Computed values

We ran GGA-PBEsol on orthorhombic TiGa2InSb4 [Pmm2, no. 25] (on the lattice of InGa2AlSb4) and found that its net spin moment is 0.1 Bohr magnetons per atom.
When orthorhombic NbTa2VS8 [Pmmm, no. 47] (-2% biaxial strain in the (001) plane) is calculated with r2SCAN meta-GGA, the net spin moment is 0.2 Bohr magnetons per atom.